Calculated properties

According to OFR2, a neutral Zn-on-Au antisite (next to 2 Ag, 3 Au and 7 Zn) in Au5Ag2Zn5 (space group C2/m) (36-atom cell) (remark: doubtful) has a density of states within about 0.4 eV of the Fermi level of 0.288 states/eV per atom.
At the HSE level, a Ti2GeO6(010) slab (space group C2/c) (12.3 Å film) (remark: doubtful: it includes the strain energy of another functional's geometry) shows a surface energy of 1.47 J/m2.
According to HSE, a Ta3In2Se6(10-11) slab (space group R32) (5.0 Å film) has a calculated band gap of 0.00 eV.
According to GGA-PBEsol, a Tl dopant on an In site in InBiTe2 (space group R3m) (1 in 7) has a calculated gap between filled and empty levels of 0.000 eV.
At the r²SCAN level, a neutral Au vacancy (11-fold site) in Au4AgCu2 (space group Pbam) (28-atom cell, from the pure elements) shows a formation energy of 1.02 eV.
At the r2SCAN+D3(BJ) level, a neutral vacancy on the F sublattice (site 1 of 6) in BaRh2F12 (space group P-1) (30-atom cell) shows a mean outward shift of the defect site's first shell of neighbours of 0.048 Å and a largest shift of a host atom of 0.321 Å.
At the HSE level, a neutral vacancy on the Li sublattice in lithium hydrogen selenide (space group Cc) (72-atom cell) (remark: doubtful) shows a net spin moment of the cell of 1 μB.
At the r²SCAN level, Ba2SbH (space group P4/nmm) shows a hole mass (harmonic mean over directions) of 0.372 m_e.
According to GGA-PBEsol, a Na2Cu2ZrS4(010) slab (space group C2/m) (3.7 Å film) has a surface energy of 0.42 J/m2.
According to r²SCAN, a neutral vacancy on the I sublattice in Mo3Se3I (space group R-3) (28-atom cell, from the pure elements) has a formation energy of 2.75 eV.
According to r²SCAN, a Hf dopant on a Zr site in Mg3Zr2 (space group R-3m) (1 in 14) has a substitution energy of 0.01 eV.
According to DD-r2SCANH, SrYAgSTe2 (space group Cmcm) has a calculated widest gap near the Fermi level of 2.011 eV and a calculated gap between filled and empty levels of 2.011 eV.
According to GGA-PBEsol, a Pd2Au(001) slab (space group C2/c) (6.9 Å film) has a work function of 5.54 eV.
According to PET-MAD-S 1.6 (machine-learned potential), the (010) surface of Rb2WF4Cl2 (space group C2/m) (9.2 Å film) has a surface energy of 0.37 J/m2.
According to LDA, the (010) surface of InBiS2 (space group C2/m) (5.6 Å film) has an electron affinity of 4.76 eV.
According to r²SCAN, a (10-10) thin film of chromium monogermanide (about 12 Å thick, with Sn for the outermost Ge) (remark: doubtful) has a magnetic moment of 0.49 μB/atom.
At the r²SCAN level, the (100) surface of PuPt2Si2 (space group P4/nmm) (4.2 Å film) (remark: not the ground state) shows a magnetic moment of 1.08 μB/atom.
According to rev-vdW-DF2, a two-dimensional structure of kermesite (antimony oxysulfide) (1 layer) has an electron effective mass of 0.75 m_e.
According to r²SCAN, Mg2HfTiP2N2 (space group P-1) has a density of states within about 0.4 eV of the Fermi level of 0.087 states/eV per atom and an energy of mixing from Mg2HfTiN4 and Mg2HfTiP4 in the P-1 structure of 431.5 meV/atom.
At the r2SCAN+SOC level, the (010) surface of K2PdS2 (space group Cmc21) (22.9 Å film) shows an ionization potential of 3.19 eV.
According to r²SCAN, a neutral Pd-on-Fe antisite defect (next to 2 Fe and 10 Pd) in Fe3Pd5 (space group Cmmm) (32-atom cell) has a mean outward shift of the defect site's first shell of neighbours of 0.028 Å and a largest shift of a host atom of 0.079 Å.
According to r2SCAN+SOC, HfZr2TiTe8 (space group P2/m) has a density of states within about 0.4 eV of the Fermi level of 0.320 states/eV per atom.
According to HSE, a Ta substitutional (site 1 of 2) in titanium (space group C2/m) (1 in 36) has a substitution energy of 0.17 eV.
According to PBEsol+DMFT, CaCo2BP (space group I4mm) has a largest lasting moment of a d shell in the paramagnet of 0.070 μB and a largest instantaneous moment of a d shell of 1.379 μB.
According to GGA-PBEsol, a neutral Sn-on-Al antisite defect in BaAl2Sn2 (space group I4/mmm) (25-atom cell, from the pure elements) has a formation energy of 0.22 eV.
At the WC level, a LuAgTe2(100) slab (space group P-421m) (6.9 Å film) (remark: doubtful: it includes the strain energy of another functional's geometry) shows a surface energy of 0.45 J/m2.
According to PET-OMat-S (machine-learned potential), V4Co3Pd3 (space group Pm) has an energy of mixing from V2Co3 and V2Pd3 in the Cmcm structure of 63.25 meV/atom.
According to r²SCAN, a neutral vacancy on the Mg sublattice in Mg2Cd3ZnTe6 (space group P-4m2) (24-atom cell, from the pure elements) has a formation energy of 4.14 eV.
According to DD-r2SCANH, a Ge dopant on a Bi site in MnBi2S4 (space group I41/amd) (1 in 8) (remark: doubtful: the run may have ended in a false, metastable or unconverged electronic or spin state) has a calculated widest gap near the Fermi level of 1.271 eV, a calculated gap between filled and empty levels of 0.000 eV and a net spin moment of the cell of 0.000 μB.
At the PET-OMat-S+D3(BJ) (machine-learned potential) level, a SrCaNI(11-20) slab (space group R-3m) (5.8 Å film) shows a surface energy of 0.78 J/m2.
At the r2SCAN+SOC level, MgHf2Pd9 (space group P4/mmm) shows a density of states within about 0.4 eV of the Fermi level of 0.487 states/eV per atom.
At the PBEsol+DMFT level, Ti4Ta4W3 (space group C2/m) shows a calculated band gap of 0.00 eV.